Calculated properties

CdZn3Te4 (space group Pmm2) by HSE06 -> ρ 5.574 g cm⁻³, average nearest-neighbour interatomic distance 2.684 Å, unit cell dimension a 4.410 Å, cell parameter along the b axis 8.846 Å, cell length c 6.254 Å, average distance from Te to its 4 nearest neighbors 2.708 Å
orthorhombic Pb2Sb2O4BrCl (space group Amm2, orthorhombic) by r²SCAN -> average distance from Cl to its 16 nearest neighbors 3.566 Å